According to r2SCAN molecular dynamics, the recoil ejection of AlF2 from the surface of rearranged form of amorphous Al2O3 with F (kick along the outward normal to the group AlF2 as a whole with ligands that it shared with its neighbours, which has 4 Al-O and 2 F-Al bonds to the surface and whose Al lies 2.99 Å below the highest atom, 1.11 nm² cell at 0 K, one trajectory after a recoil of 22.45 eV) (remark: a learned potential made the glass) has a vertical displacement of AlF2 at 57.02 fs of 3.53 Å, a vertical displacement of AlF2 at 69.46 fs of 4.07 Å, a vertical displacement of AlF2 at 80.54 fs of 4.51 Å, a vertical displacement of AlF2 at 95.97 fs of 5.06 Å, a vertical displacement of AlF2 at 110.27 fs of 5.55 Å and a vertical displacement of AlF2 at 124.94 fs of 6.03 Å. According to r2SCAN molecular dynamics, the recoil ejection of AlF2 from the surface of AlN(0001) with 0.75 ML F (three per four top-layer Al atoms) (E_kick = 18.94 eV away from the surface along its normal, on AlF2 as a whole incl. bridging ligands, single run, 3 Al-N and 2 F-Al anchoring bonds, Al 1.69 Å below the topmost atom, 1.00 nm² cell, 0 K) has a vertical displacement of AlF2 at 7.31 fs of 0.53 Å, a vertical displacement of AlF2 at 15.2 fs of 1.04 Å, a vertical displacement of AlF2 at 23.63 fs of 1.51 Å, a vertical displacement of AlF2 at 35.3 fs of 2.07 Å, a vertical displacement of AlF2 at 47.17 fs of 2.56 Å and a vertical displacement of AlF2 at 60.28 fs of 3.02 Å.